First-principles data

crystal; system; functional; remark; transition-state energy referenced to the vapor-phase reactant [eV]
reaction Ni(Me-amd)2* → Ni(Me-amd)* + Me-amd* on Al/Ni-terminated NiAl(110) precovered with 7.3 CH3 per nm²; 1.64 nm² cell, Me-amd: N,N'-dimethylacetamidinate; r²SCAN+rVV10//rev-vdW-DF2; "the same calculation in rev-vdW-DF2 missed its lab check on clean surfaces' barriers; any barrier to entering the layer is left out"; -1.17
reaction RuCp2* → Ru(cyclo[CCHCHCHCH])(Cp)* + H* on Ru(10-15) precovered with 8.9 CO per nm²; supercell area of 1.69 nm²; RPBE//rev-vdW-DF2; any barrier to entering the layer is left out; 3.84